Calculated properties

crystal, case, method, remark, ¹⁰⁷Ag dipolar hyperfine coupling T (A_∥ = a_iso + 2T) [MHz]
alpha-quartz O2Si, "Ag incorporated on the Si sublattice, charge 0, spin 1/2, about C2 symmetry, nucleus: Ag with 4 O at 1.89 to 2.05 Å, part of the defect, 2.05 Å from the atom with the most spin", DD-PBE0 on HSE06 geometries, "transition-metal guests' couplings missed their lab check; HSE06, which gave the structure, may spread the hole too far; the orbital term is left out, and may be large", 33.7